At the HSE06-D3(BJ) on r2SCAN+rVV10 geometries level, a bilayer of H-MoSTe (S-Mo-Te from the bottom) on H-MoSTe (Te-Mo-S from the bottom) in AbA CbC stacking (sites lettered from the bottom, anions in capitals) (remark: not checked against measurements; sensitive to the layer spacing, which this method didn't relax) shows a total energy minus that of the AbA BaB stacking sequence of -19.46 meV per unit cell.